{"compound": "AgCuZnSnSe4", "space_group": "I-4", "system": "Zn on Cu's site", "method": "r2SCAN+rVV10 with HSE06 band edges", "(0/+1) defect level above the top of the valence band [eV]": 0.78, "(0/+1) defect level below the bottom of the conduction band [eV]": 0.01}